Crystal & Space group & Case & Theory & Remark & Result \\
\hline
tetragonal Pd$_{6}$MnSc & No. 123 & - & PET-OMat-S (machine-learned potential) & - & elastic stiffness coefficient c$_{44}$ 81.84 GPa; ν$_{VRH}$ 0.331; polycrystalline longitudinal elastic wave velocity v$_{l}$ 4.585 km s⁻¹; transverse sound velocity v$_{t}$ of the polycrystalline aggregate 2.303 km s⁻¹; Debye temperature from elastic constants 308.0 K \\
tetragonal ordered FeSn$_{0.5}$Si$_{0.5}$ & No. 123 & same cell size and shape as Fe$_{2}$GaSi & MACE-MPA-0 (machine-learned potential) & - & elastic stiffness coefficient c$_{44}$ 182.7 GPa; ν$_{VRH}$ 0.302; polycrystalline longitudinal elastic wave velocity v$_{l}$ 7.753 km s⁻¹; transverse sound velocity v$_{t}$ of the polycrystalline aggregate 4.126 km s⁻¹; Debye temperature from elastic constants 613.8 K \\
tetragonal Zr$_{8}$Zn$_{2}$GaPd & P422, no. 89 & - & PET-OMat-S (machine-learned potential) & - & elastic stiffness coefficient c$_{44}$ 31.53 GPa; ν$_{VRH}$ 0.384; polycrystalline longitudinal elastic wave velocity v$_{l}$ 4.281 km s⁻¹; transverse sound velocity v$_{t}$ of the polycrystalline aggregate 1.858 km s⁻¹; Debye temperature from elastic constants 229.4 K \\
cubic Zn$_{2}$AgHf & No. 225 & same cell size and shape as LaAgZn$_{2}$ & DFT (r2SCAN) & - & elastic stiffness coefficient c$_{44}$ 16.74 GPa; ν$_{VRH}$ 0.321; polycrystalline longitudinal elastic wave velocity v$_{l}$ 2.246 km s⁻¹; transverse sound velocity v$_{t}$ of the polycrystalline aggregate 1.153 km s⁻¹; Debye temperature from elastic constants 140.0 K \\
tetragonal AlPd$_{3}$ & No. 139 & - & EAM (force field) & doubtful: it relaxed to a cell whose proportions differ from the given one's by over 8% & elastic stiffness coefficient c$_{44}$ 56.77 GPa; ν$_{VRH}$ 0.372 \\
Be2Cd3S4Te & R3m & - & PET-OMat-S (machine-learned potential) & - & elastic stiffness coefficient c$_{44}$ 19.50 GPa; ν$_{VRH}$ 0.346; polycrystalline longitudinal elastic wave velocity v$_{l}$ 4.317 km s⁻¹; transverse sound velocity v$_{t}$ of the polycrystalline aggregate 2.093 km s⁻¹; Debye temperature from elastic constants 246.0 K \\
tetragonal In$_{5}$Co$_{4}$Mn & No. 123 & - & PET-OMat-S (machine-learned potential) & - & elastic stiffness coefficient c$_{44}$ 65.27 GPa; ν$_{VRH}$ 0.317; polycrystalline longitudinal elastic wave velocity v$_{l}$ 4.131 km s⁻¹; transverse sound velocity v$_{t}$ of the polycrystalline aggregate 2.140 km s⁻¹; Debye temperature from elastic constants 284.7 K \\
trigonal ordered Cd$_{0.125}$Hg$_{0.875}$S$_{0.75}$Se$_{0.25}$ & No. 156 & - & Stillinger-Weber (force field) & - & elastic stiffness coefficient c$_{44}$ 21.74 GPa; ν$_{VRH}$ 0.329; polycrystalline longitudinal elastic wave velocity v$_{l}$ 3.565 km s⁻¹; transverse sound velocity v$_{t}$ of the polycrystalline aggregate 1.801 km s⁻¹; Debye temperature from elastic constants 203.4 K \\